Simulation summary

| compound | symmetry | system | theory | remark | defect formation energy [eV] |
|---|---|---|---|---|---|
| tetragonal Mo2VO6 | P42/mnm | neutral Mo antisite on the vanadium site (Mo_V), pure-element reservoirs, 36-atom supercell | r²SCAN+rVV10 | doubtful: it includes the strain energy of another functional's geometry | 2.3 |